Si(100)-(2×1):H with H–Si–Si–H dimers, Co atom (in C5H5Co; bonded to 5 C, and to 3 Si of the surface) of the adsorbed product of the step Si-H* + CoCp2 → Si-Co(C5H5)* + CpH, at a coverage of 0.85/nm² by r2SCAN+rVV10 (remark: the product may have lower forms) -> shortest bond length Co-C 2.07 Å, longest bond length Co-C 2.15 Å, shortest bond length Co-Si (to the surface) 2.31 Å, longest bond length Co-Si (to the surface) 2.32 Å, height above the adsorbate-free surface's top heavy atom 1.0 Å